{"compound": "CsSrMnI6", "space_group": "P1", "method": "HSE06", "calculated minimum direct band gap [eV]": 2.04, "calculated band gap with SOC [eV]": 1.92}
{"compound": "LiLa₄CoO₈", "space_group": "Cmmm", "method": "r²SCAN + spin-orbit coupling", "anisotropy constant K [MJ/m³]": 0.0008, "magnetic anisotropy energy (MAE) [meV per magnetic atom]": 0.0009}
{"compound": "C8H4F6N4Zn", "space_group": "P64", "method": "r²SCAN+rVV10", "n(Zn 3d) per atom summed over filled states": 9.9, "DOS-weighted average of E − E_VBM over occupied Zn 3d states [eV]": -4.80, "n(C 2p) per atom summed over filled states": 2.3, "DOS-weighted average of E − E_VBM over occupied C 2p states [eV]": -5.20, "n(N 2p) per atom summed over filled states": 3.7, "DOS-weighted average of E − E_VBM over occupied N 2p states [eV]": -4.25}
{"compound": "ScNiGa2", "space_group": "Cmcm", "method": "r2SCAN", "electronic density of states at the Fermi level N(EF) [per eV per atom]": 0.37}
{"compound": "Eu₂SiS₄ (europium thiosilicate)", "space_group": "P2₁", "method": "r2SCAN", "DOS effective mass md* of the conduction band [m_0]": 0.50, "conduction-band effective DOS at 300 K [cm⁻³]": 9e+18, "separation between the lowest conduction band and the next one of the same spin [eV]": 0.68, "separation between Ec↑ and Ec↓ [eV]": 0.48, "m*_DOS,h [m_0]": 26, "effective density of states in the valence band at 300 K [cm⁻³]": 3.3e+21}
{"compound": "CdInCrS₄", "space_group": "Imma", "method": "r2SCAN", "electric field gradient Vzz at Cr [×10²¹ V/m²]": -0.97, "EFG asymmetry parameter η at the Cr site": 0.77, "modulus of the chromium nuclear quadrupole coupling e²Qq/h [MHz]": 3.52, "highest NQR transition frequency for Cr [MHz]": 1.92}
{"compound": "CsNa₂BS₃", "space_group": "Pmmn", "method": "r²SCAN+rVV10", "average volume of cesium atoms by Bader partitioning [Å^3]": 38.8, "average volume of sodium atoms by Bader partitioning [Å^3]": 9.5, "average volume of boron atoms by Bader partitioning [Å^3]": 4.5, "average volume of sulfur atoms by Bader partitioning [Å^3]": 36.4}
{"compound": "Ag₃OF₂", "space_group": "C2/m", "method": "HSE06", "calculated minimum direct band gap [eV]": 1.45}
{"compound": "La₄Ni₂InGe₄", "space_group": "C2/m", "method": "r2SCAN", "n(Ge 4p) per atom summed over filled states": 2.9, "barycentre of the filled part of the Ge 4p band referenced to the Fermi energy [eV]": -2.33}
{"compound": "CsTl₃F₆", "space_group": "P2₁/c", "method": "r2SCAN", "calculated minimum direct band gap [eV]": 3.33, "calculated band gap with SOC [eV]": 3.23}
{"compound": "MgAu4Zn2", "space_group": "I4/mmm", "method": "r2SCAN", "calculated band gap with SOC [eV]": 0.00}
{"compound": "ordered YTe₀.₂S₀.₈", "space_group": "C2/m", "method": "r2SCAN", "n(Y 4d) per atom summed over filled states": 2.2, "n(Te 5s) per atom summed over filled states": 1.6, "barycentre of the filled part of the Te 5s band referenced to the Fermi energy [eV]": -12.94, "n(Te 5p) per atom summed over filled states": 4.5, "barycentre of the filled part of the Te 5p band referenced to the Fermi energy [eV]": -4.47, "n(S 3p) per atom summed over filled states": 4.6}